{"compound": "SrPd2Al(010)", "space_group": "Pmmn", "system": "6.9 Å film", "method": "r2SCAN meta-GGA", "remark": "doubtful", "N(E) within ~0.2 eV of E_F [states/eV per atom]": 0.347}
{"compound": "Ti4CoRu5Ir2Al4", "space_group": "I4mm", "system": "close pair", "method": "DFT (PBEsol)", "N(E) within ~0.4 eV of E_F [states/eV per atom]": 0.298, "pair binding energy (negative = bound) [eV]": 0.225}
{"compound": "Au3Ag4Sn2", "space_group": "C2/m", "method": "DFT-LDA", "N(E) within ~0.2 eV of E_F [states/eV per atom]": 0.336}
{"compound": "FrPbCO3F", "space_group": "P-6m2", "method": "N12-SX", "computed lowest direct band-gap energy E_dir [eV]": 5.207}
{"compound": "Sc4PdNi3", "space_group": "R-3m", "system": "(10-10) surface, 3.9 Å film", "method": "DFT (PBEsol)", "N(E) within ~0.2 eV of E_F [states/eV per atom]": 0.805}
{"compound": "ZrFePd4", "space_group": "F-43m", "method": "DFT-LDA", "remark": "doubtful: it includes the strain energy of another functional's geometry", "enthalpy of formation [eV per atom]": -0.2}
{"compound": "YLuNi2In4", "space_group": "Amm2", "method": "r2SCAN meta-GGA", "density ρ [g/cm³]": 8.631, "mean nearest-neighbour (NN) spacing [Å]": 2.708, "lattice parameter along the a axis [Å]": 7.310, "b [Å]": 4.276, "c-axis length [Å]": 10.35, "mean separation ⟨d⟩ between yttrium and its 13 closest neighbors [Å]": 3.235}
{"compound": "Ti5Si4", "space_group": "P41212", "system": "Sb substituting for Si (site 2 of 2), 1 in 16", "method": "DFT (PBEsol)", "ΔE_sub [eV]": 1.0}
{"compound": "W3Mo2", "space_group": "Fmmm", "system": "(010) surface, 4.5 Å film", "method": "r2SCAN meta-GGA", "γ_surf [J m-2]": 3.2}
{"compound": "Gd2Pd2In", "space_group": "P4/mbm", "system": "(100) surface, 3.8 Å film", "method": "DFT (PBEsol)", "γ_surf [J m-2]": 1.3}
{"compound": "SrGeF6", "space_group": "R-3m", "method": "r2SCAN meta-GGA", "m_e* [m_e]": 0.60}
{"compound": "PtAuCuIn(100)", "space_group": "I-4m2", "system": "6.0 Å film", "method": "r²SCAN+SOC", "γ_surf [J m-2]": 1.3}
{"compound": "Al2In2PAsSb2", "space_group": "Amm2", "method": "DFT (PBEsol)", "average volume per atom [Å³/atom]": 28}
{"compound": "MnFeCu4Ga6", "space_group": "I4/mmm", "method": "HSE06 hybrid DFT", "remark": "doubtful: it includes the strain energy of another functional's geometry", "FeCu2Ga3–MnCu2Ga3 mixing energy (P4/mmm endmembers as reference) [meV atom⁻¹]": 16.85}
{"compound": "MgCd2Hg2S5(100)", "space_group": "I-4m2", "system": "4.1 Å film", "method": "DFT (PBEsol)", "γ_surf [J m-2]": 0.3}
{"compound": "CaCo2SiP", "space_group": "I4mm", "system": "neutral Co-on-Si antisite defect (Co_Si), 25-atom cell", "method": "r2SCAN meta-GGA", "N(E) within ~0.4 eV of E_F [states/eV per atom]": 0.588}